{"compound": "As in place of one Ti atom 1.0 Å below the Si-terminated C49-TiSi2(021) surface", "system": "axes a < c < b, As relaxes off the site", "method": "RPBE on rescaled rev-vdW-DF2 geometries", "remark": "the same calculation in rev-vdW-DF2 missed its lab check on pure metals; the real surface would probably be partly covered by its own adatoms", "substitution energy (As taken from gaseous AsH3 minus 3/2 H2, Ti returned to solid Ti) [eV]": 2.02}
{"compound": "PCH₃* → CH₃* + P* on θ-CuAl₂(101) (Al/Cu-terminated)", "method": "optB88-vdW//rev-vdW-DF2", "remark": "not checked against measurements", "reaction energy (each species adsorbed separately) [eV]": -0.13}
{"compound": "electrode reaction [TiOF₃(OH)]²⁻ + H⁺ + e⁻ = [TiF₃(OH)₂]²⁻ (aq)", "method": "ωB97M-V/SMD//B3LYP-D4 with no outer waters", "remark": "this method missed its lab check; the method's mean absolute error on like measurements is 0.49 V", "standard reduction potential vs SHE [V]": -0.64}
{"compound": "gaseous trifluoroacetic acid (CF3COOH)", "system": "C atom (bonded to 2 O and C), isolated molecule", "method": "all-electron r²SCAN ΔSCF on r²SCAN+rVV10 geometries", "core-level C 1s binding-energy shift (relative to C bonded to 4 H in gaseous CH4) [eV]": 5.46}
{"compound": "TiAlN2", "space_group": "I41/amd", "system": "Ta migration by the interstitial mechanism, an ordered alloy", "method": "r2SCAN", "Bader charge of Ta (in the lowest state) [e]": 1.85, "magnetic moment of Ta (in the lowest state) [μB]": 0, "relaxation volume (in the lowest state) [Å³]": 25.2, "shortest Ta-N distance (in the lowest state) [Å]": 2.10, "shortest Ta-Ti distance (in the lowest state) [Å]": 2.61}
{"compound": "Ru₂Al₃", "space_group": "#139", "system": "La dopant on a Ru site", "method": "optB86b-vdW on r²SCAN geometries", "remark": "not checked against measurements", "solution energy (against bulk La and bulk Ru) [eV]": 4.17}
{"compound": "isolated slab with 6 metal-atom layers built from bulk ferroelectric Pca21 Hf₀.₅Zr₀.₅O₂ in the (100) orientation", "system": "polar axis c, Hf and Zr in alternate planes, 1×2 cell, bare, doped with 2 Sc for Hf and 1 O vacancy per 51 Å² cell, dopants in the second cation layer at the face with the lower vacuum level before doping", "method": "r²SCAN+rVV10", "remark": "not checked against measurements; the doped film is only metastable", "mean change on doping in the bond vectors of cation layer 1 (counted from the face with the higher vacuum level before doping) [Å]": 0.01, "mean change on doping in the bond vectors of cation layer 2 (counted from the face with the higher vacuum level before doping) [Å]": 0.01, "mean change on doping in the bond vectors of cation layer 3 (counted from the face with the higher vacuum level before doping) [Å]": 0.03, "mean change on doping in the bond vectors of cation layer 4 (counted from the face with the higher vacuum level before doping) [Å]": 0.10, "mean change on doping in the bond vectors of cation layer 5 (counted from the face with the higher vacuum level before doping) [Å]": 0.41, "mean change on doping in the bond vectors of cation layer 6 (counted from the face with the higher vacuum level before doping) [Å]": 0.46}
{"compound": "polar orthorhombic (Pca21) ZrO₂", "system": "(101) film at 0% biaxial strain, uniform polarization reversal with the polar and spacer layers swapping roles", "method": "LDA", "remark": "not checked against measurements", "spontaneous polarization (half the charge switched along c) [μC/cm²]": 56.4}
{"compound": "adsorbed CF₂C(O)CC(CF₃)O → adsorbed CF₂C(O)CC(CF₂)O + adsorbed F on η2-CuAl(001) with Al/Cu termination, lattice axes labelled so that b < c < a", "method": "optB88-vdW//rev-vdW-DF2", "remark": "not checked against measurements", "reaction energy (each species adsorbed separately) [eV]": -1.39}
{"compound": "amorphous In-Ga oxide (In:Ga = 1:5)", "system": "Ga atom (neighbours O at 1.84, 1.87, 1.87, 1.87 and 2.25 Å; nearest metal Ga at 2.90 Å; 5.66 Å from the defect) at an O vacancy holding one H (charge 0; as H on metal; the missing O was bonded to 4 Ga; nearest metals Ga at 1.9 Å, Ga at 2.1 Å, Ga at 2.5 Å, Ga at 2.5 Å and Ga at 2.6 Å)", "method": "r2SCAN", "remark": "not checked against measurements; a learned potential made the glass; it may ionize in a larger cell; this method's Ga and In couplings were 30 to 70% too small in two measured radicals; the isotropic part lacks core polarization; this form is never the stable one in HSE06", "isotropic ⁶⁹Ga hyperfine coupling [MHz]": 128, "principal ⁶⁹Ga hyperfine value (smallest in size) [MHz]": 124, "principal ⁶⁹Ga hyperfine value (middle in size) [MHz]": 124, "principal ⁶⁹Ga hyperfine value (largest in size) [MHz]": 134}
{"compound": "amorphous oxide of In and Ga in the atomic ratio 1:2", "system": "Ga atom (bonded to 4 O; to 5 O without the defect; 3.40 Å from the defect) at interstitial H (charge -1; as a hydroxyl; nearest metals Ga at 2.4 Å, Ga at 2.6 Å, In at 2.7 Å, Ga at 2.9 Å and In at 2.9 Å)", "method": "r2SCAN", "remark": "not checked against measurements; a learned potential made the glass; metals trap two of the electrons, and in HSE06 such forms are almost never as stable as charge +1; includes a lasting rearrangement of the glass; without the cell's charged background, about 0.2 eV higher per unit of positive charge; with the core hole its sign may differ", "initial-state Ga 1s binding-energy shift (relative to its element's mean in the defect-free film) [eV]": 0.04, "initial-state Ga 1s binding-energy shift (relative to the same atom without the defect) [eV]": 0.47}
{"compound": "a-InGaZnO₄ (6.9 OH/nm²)", "system": "N atom (in C4H12HfN2; bonded to 2 C and Hf, and to Ga of the surface) of the adsorbed product of the step O-H* + O-Hf(NMe2)3* → (O)2Hf(NMe2)2* + HNMe2 (earlier: Hf(NMe2)4 binds at O-H and loses NMe2 as HNMe2), coverage 0.86 per nm²", "method": "PBEsol ΔSCF on r²SCAN+rVV10 geometries", "remark": "not checked against measurements; one small patch, and a learned potential made the glass; the surface is metastable, as it has a lower form; the product may have lower forms", "core-level N 1s binding-energy shift (relative to N bonded to 2 C and Hf in gaseous Hf(NMe2)4) [eV]": 0.14}
{"compound": "O atom transfer from adsorbed CH₂C(O)CHCC to the Al-terminated NiAl(100) surface, leaving CH₂CCHCC*", "method": "harmonic transition-state theory on optB88-vdW//rev-vdW-DF2", "remark": "the same calculation in rev-vdW-DF2 missed its lab check on barriers; no saddle was found on the path", "log10 of the forward rate constant in s⁻¹ (200 °C)": 6.3, "log10 of the forward rate constant in s⁻¹ (300 °C)": 7.7, "log10 of the forward rate constant in s⁻¹ (400 °C)": 8.6, "log10 of the backward rate constant in s⁻¹ (300 °C, per site at unit coverages)": 4.1}
{"compound": "β-Si₃N₄(0001) surface with 6.0 NH₂ and 6.0 NH groups per nm²", "system": "etch step (*N)2(*NH)SiF + HBr(g) → (*N)2SiBrF···*NH2 (HBr adding across the Si-N back bond (to *NH)), 1.50 nm² cell", "method": "ωB97M-V//r²SCAN+rVV10 with a CCSD(T) cluster correction", "remark": "not checked against measurements; a proton is already shared or passed in the adsorbed state", "adsorption energy before reaction (negative if bound) [eV]": -1.09}
{"compound": "otherwise clean GaAs(110) surface", "system": "reaction C2H5* + H* → C2H6(g) (recombinative desorption) at two top atoms that face each other across a trough (Ga-C2H5 and As-H), 1.35 nm² cell", "method": "HSE06-D3(BJ)//r²SCAN+rVV10", "remark": "r2SCAN+rVV10 missed its lab check on barriers", "activation barrier [eV]": 1.09, "reverse barrier (from the adsorbed products) [eV]": 1.91}
{"compound": "rock salt Al0.67Sc0.33N with Zn on 2.08% of the cation sites and Ti on 2.08% of the cation sites", "system": "stress-free, one quasi-random Al30Sc16TiZnN48 cell", "method": "LDA", "remark": "the same calculation in r2SCAN+rVV10 missed its lab check", "energy relative to the wurtzite phase [meV per formula unit]": 5.1}
{"compound": "amorphous In-Zn oxide (In:Zn = 2:1)", "system": "O atom (bonded to 3 In and 1 Zn; 2.51 Å from the defect) at interstitial H (charge -1; as H on metal; nearest metals Zn at 1.7 Å, In at 2.1 Å, In at 2.2 Å, In at 3.0 Å and In at 3.0 Å)", "method": "r2SCAN", "remark": "not checked against measurements; a learned potential made the glass; usually not the lowest form at this charge; without the cell's charged background, about 0.2 eV higher per unit of positive charge; with the core hole its sign may differ", "initial-state O 1s binding-energy shift (relative to its element's mean in the defect-free film) [eV]": 0.07, "initial-state O 1s binding-energy shift (relative to the same atom without the defect) [eV]": -0.24}
{"compound": "gaseous Hf(SH)4", "system": "name: tetrakis(sulfanyl)hafnium", "method": "G0W0@ωB97X-D3(BJ)//ωB97X-D3(BJ)", "remark": "not checked against measurements", "binding energy of occupied level 7 (counted from the highest, with levels of like energy grouped) [eV]": 22.1, "binding energy of occupied level 8 (counted from the highest, with levels of like energy grouped) [eV]": 22.4}
{"compound": "clean Ge(001)-(2×1) apart from the reaction site", "system": "reaction Al(CH3)2* → AlCH3* + CH3* (decomposition of an adsorbed fragment; the group's CH3 moves to a surface Ge atom that is three or more bonds from its site, and its Al atom bonds to a surface Ge atom that is two bonds from its site) at the two atoms of one dimer (Ge-Al(CH3)2 and Ge-CH3), 2.56 nm² cell", "method": "rev-vdW-DF2//r²SCAN+rVV10", "remark": "not checked against measurements; a state with two lone dangling bonds may have a lower, spin-polarized form", "reaction energy [eV]": 0.22}
{"compound": "amorphous oxide of In and Zn in the atomic ratio 5:1", "system": "In atom (bonded to 5 O at 2.02 to 2.22 Å), defect-free, quenched sample 7", "method": "HSE06 on r²SCAN geometries", "remark": "such values missed their lab check, which had only other elements; a learned potential made the glass", "quadrupole coupling C_Q of ¹¹⁵In [MHz]": 263}
{"compound": "Al(CH₃)₃ adsorbed on Al-precovered Mo(110) with 14.3 Al atoms per nm²", "system": "1.12 nm² cell", "method": "optB88-vdW//rev-vdW-DF2", "remark": "the same calculation in rev-vdW-DF2 missed its lab check on clean surfaces; an adsorbed state may be short-lived", "adsorption energy (negative if bound) [eV]": -0.69, "change in adsorption energy from the clean surface (positive if weaker) [eV]": 1.08}
{"compound": "wurtzite AlN with Zn on 16.7% of the cation sites and Si on 16.7% of the cation sites", "system": "(0001) film at +3% biaxial strain, one quasi-random Al32Zn8Si8N48 cell, lowest unconstrained path found for polarization reversal in 48 formula units", "method": "HSE06 on r²SCAN+rVV10 geometries", "remark": "not checked against measurements", "switching barrier [meV per formula unit]": 81.4}
{"compound": "Ag/Cu(100) (single adatom, 3% biaxial tensile strain)", "method": "PBEsol", "remark": "not checked against measurements", "hopping diffusion barrier in the easiest direction [eV]": 0.506, "barrier for exchange with a surface atom [eV]": 0.814}
{"compound": "(0001)-oriented wurtzite Al₀.₆₇Sc₀.₃₃N between shorted (110)-oriented molybdenum electrodes", "system": "8 cation planes thick, ordered alloy with zigzag chains of the rarer cation, bcc Mo strained to fit the film, single domain, with Si in place of all the outermost cations at its top interface, polarized away from the top interface, at the interface that the polarization points away from", "method": "r²SCAN+rVV10", "remark": "not checked against measurements; an interface reacted; the film reconstructed here", "distance from the film's outermost cations to the electrode's first plane [Å]": 2.55, "buckling of the electrode's first plane [Å]": 0.25, "Bader charge of the nearer half of the electrode [e/nm²]": 3.01, "mean Bader charge of the film's outermost N [e]": -2.18, "greatest height of the film's N beyond its outermost cations [Å]": 0.49}